Simulation summary

Q: What does DD-r²SCAN give for a vacant O site in quartz (O2Si) (space group #154) (M_tot = 1 μ_B at q = +1, M_tot = 0 μ_B at q = 0, metastable state at q = +1) (remark: one charge is never the lowest (negative U))?
A: The offset ΔQ of the potential energy curve minima for charge states +1 and 0 is 2.93 amu^½ Å and the maximum atomic displacement between charge states +1 and 0 is 0.31 Å.